First-principles data

compound	symmetry	theory	remark	energy relative to the I-4 structure [meV/atom]
LiH2N	No. 70	PBE+D3	doubtful: it includes the strain energy of another functional's geometry	-1.71